First-principles data

Task: estimate the r2SCAN with HSE06's shift result for IGZO glass (In:Ga:Zn = 63:20:17) (remark: a learned potential made the glass).
Answer: n (λ = 633 nm) 2.094

Task: estimate the r2SCAN result for zirconium lanthanum barium oxide glass (La/(Zr+La+Ba) = 0.38, Ba/(Zr+La+Ba) = 0.08) (remark: a learned potential made the glass).
Answer: static dielectric constant 23.1

Q: What does r2SCAN with HSE06's shift give for silicon sodium barium oxide glass (Na/(Si+Na+Ba) = 0.24, Ba/(Si+Na+Ba) = 0.17) (remark: a learned potential made the glass)?
A: The calculated E_g (Tauc) is 5.78 eV and the n (λ = 633 nm) is 1.560.

Task: estimate the r2SCAN with HSE06's shift result for silicon yttrium aluminum lanthanum oxide glass (Y/(Si+Y+Al+La) = 0.24, Al/(Si+Y+Al+La) = 0.18, La/(Si+Y+Al+La) = 0.17) (remark: a learned potential made the glass).
Answer: n (λ = 633 nm) 1.749

Task: estimate the r2SCAN with HSE06's shift result for silicon magnesium oxide glass (Si₀.₈₆Mg₀.₁₄O₁.₈₆) (remark: a learned potential made the glass).
Answer: calculated E_g (Tauc) 6.98 eV and n (λ = 633 nm) 1.488

Task: estimate the r2SCAN with HSE06's shift result for Si:H glass (26 at.% H, mass density 1.941 g cm⁻³) (remark: a learned potential made the glass; this method failed a lab check: refractive index).
Answer: n (λ = 633 nm) 3.524

Q: What does r2SCAN+rVV10 give for AlScON glass (38.8 at.% Al, 4.3 at.% Sc, 41.6 at.% O and 15.4 at.% N) (remark: a learned potential made the glass)?
A: The ρ is 3.205 g/cm3, the modulus of elasticity is 172 GPa, the average cation coordination is 4.48, the average distance between bonded atoms is 1.871 Å and the ΔE_f is -2.72 eV per atom.

Q: What does r2SCAN give for glassy W-Ta-Si (35 at.% Ta and 26 at.% Si, balance W) (remark: a learned potential made the glass)?
A: The ρ is 14.64 g/cm3, the average number of nearest neighbors per atom is 12.3, the average distance between bonded atoms is 2.855 Å and the ΔE_f is -0.0343 eV per atom.

Q: What does r2SCAN+rVV10 give for Se-Ge-Ga glass (28 at.% Ge and 19 at.% Ga, balance Se) (remark: a learned potential made the glass)?
A: The ρ is 4.778 g/cm3, the modulus of elasticity is 32.6 GPa, the average number of nearest neighbors per atom is 3.12, the average distance between bonded atoms is 2.488 Å and the ΔE_f is -0.328 eV per atom.

Q: What does r2SCAN+rVV10 give for tin germanium indium gallium oxide glass (Ge/(Sn+Ge+In+Ga) = 0.26, In/(Sn+Ge+In+Ga) = 0.18, Ga/(Sn+Ge+In+Ga) = 0.11) (remark: a learned potential made the glass)?
A: The ρ is 6.042 g/cm3, the modulus of elasticity is 116 GPa, the average cation coordination is 5.45, the average distance between bonded atoms is 2.011 Å and the ΔE_f is -1.76 eV per atom.

Task: estimate the r2SCAN result for SiBaON glass (32.9 at.% Si, 8.7 at.% Ba, 26.3 at.% O and 32.1 at.% N) (remark: a learned potential made the glass).
Answer: static dielectric constant 9.55

Q: What does r2SCAN+rVV10 give for hafnium barium titanium oxide glass (Ba/(Hf+Ba+Ti) = 0.36, Ti/(Hf+Ba+Ti) = 0.24) (remark: a learned potential made the glass)?
A: The ρ is 6.447 g/cm3, the modulus of elasticity is 81.7 GPa, the average cation coordination is 6.35, the average distance between bonded atoms is 2.358 Å and the ΔE_f is -3.51 eV per atom.

Task: estimate the r2SCAN+rVV10 result for amorphous Hf80Al20 oxynitride with 25% N (remark: a learned potential made the glass).
Answer: ρ 8.688 g/cm3, modulus of elasticity 158 GPa, average cation coordination 5.72, average distance between bonded atoms 2.073 Å and ΔE_f -3.09 eV per atom

Task: estimate the r2SCAN+rVV10 result for Te-Ge-As-Sb glass (24 at.% Ge, 10 at.% As and 8 at.% Sb, balance Te) (remark: a learned potential made the glass).
Answer: ρ 5.470 g/cm3, modulus of elasticity 23.1 GPa, average number of nearest neighbors per atom 2.72, average distance between bonded atoms 2.694 Å and ΔE_f 0.0538 eV per atom

Task: estimate the a learned potential result for amorphous As27Ge18Ga13Te34.4Se7.6.
Answer: ρ 5.044 g/cm3, number density (ρ_N) 32.92 atoms/nm³ and average number of nearest neighbors per atom 3.043

Q: What does r2SCAN with HSE06's shift give for zinc germanium oxide glass (Zn₀.₇₇Ge₀.₂₃O₁.₂₃) (remark: a learned potential made the glass)?
A: The n (λ = 633 nm) is 1.955.

Task: estimate the r2SCAN with HSE06's shift result for As-Se-Ge glass (33 at.% Se and 31 at.% Ge, balance As) (remark: a learned potential made the glass; this method failed a lab check: Tauc gap, between like materials).
Answer: calculated E_g (Tauc) 0.942 eV

Q: What does r2SCAN give for tantalum lanthanum oxide glass (La/(Ta+La) = 0.42) (remark: a learned potential made the glass)?
A: The static dielectric constant is 20.1.

Q: What does r2SCAN give for amorphous Ge21Se68Te11 (remark: a learned potential made the glass)?
A: The static dielectric constant is 9.15.

Q: What does r2SCAN with HSE06's shift give for amorphous Si83Mg17 oxide (remark: a learned potential made the glass)?
A: The calculated E_g (Tauc) is 6.74 eV and the n (λ = 633 nm) is 1.502.

Q: What does r2SCAN with HSE06's shift give for amorphous Ge36Se57S7 (remark: a learned potential made the glass; this method failed a lab check: Tauc gap, between like materials)?
A: The calculated E_g (Tauc) is 1.59 eV.

Task: estimate the r2SCAN result for silicon strontium aluminum oxide glass (Sr/(Si+Sr+Al) = 0.29, Al/(Si+Sr+Al) = 0.07) (remark: a learned potential made the glass).
Answer: static dielectric constant 6.81

Task: estimate the r2SCAN with HSE06's shift result for Se-As-Ge glass (30 at.% As and 29 at.% Ge, balance Se) (remark: a learned potential made the glass).
Answer: n (λ = 1550 nm) 3.129

Task: estimate the r2SCAN result for amorphous Al49Y26Si25 oxynitride with 16% N (remark: a learned potential made the glass).
Answer: static dielectric constant 10.3